compound	symmetry	method	result
AgSb(SO4)2	R-3	r²SCAN	cell volume per atom 12.8 Å³ per atom
CsKCeS3	C2/c	r2SCAN+rVV10	cell volume per atom 34.0 Å³ per atom
Cs3Pu2O7	I4/mmm	r²SCAN	cell volume per atom 18.8 Å³ per atom
Hf2PS	R3m	r²SCAN	unscreened intraband plasma energy 4.35 eV; lowest of the three principal unscreened plasma energies 4.04 eV; lowest plasmon energy ħω_pl 20.28 eV; localized surface plasmon resonance quality factor −ε1/ε2 at 633 nm 0.32; solar absorptance of an opaque sample 42 %; VLT (10 nm film) 28 %
Pd8Al2Bi	Cm	r²SCAN	⟨q_Bader⟩(Pd) -0.54 e; ⟨q_Bader⟩(Al) 1.83 e; ⟨q_Bader⟩(Bi) 0.63 e
Fe2Pd9Sb	P4/mmm	r²SCAN	magnetic moment 0.00 μB/atom
MnPaSe3	Cmcm	r²SCAN	first-neighbor distance r(Mn–Se) 2.56 Å; first-neighbor distance r(Pa–Se) 2.88 Å
RbAcPdO3	C2/m	r²SCAN	electron DOS effective mass 1.5 m_0; NC (300 K) 4.8e+19 cm⁻³; energy separation to the next conduction band 0.10 eV; hole effective mass mh* 3.2 m_0; valence band DOS mass 6.0 m_0; effective density of states for holes at T = 300 K 3.7e+20 cm⁻³
Sc2Zr3Si4	P2_1/c	r²SCAN	ε2^inter(3 eV) 13; ε2^inter(5 eV) 11
C14H11NO	P-1	r2SCAN+rVV10	occupation n_2p per N atom 3.7; VBM-referenced center of mass of the occupied N 2p partial DOS -5.87 eV
Ca3CuON2	P4/mmm	r²SCAN	first-neighbor distance r(Cu–N) 1.79 Å; first-neighbor distance r(Ca–O) 2.33 Å
Sc8Ru2Sn	Imm2	r²SCAN	first-neighbor distance r(Sc–Ru) 2.58 Å; first-neighbor distance r(Sc–Sn) 2.88 Å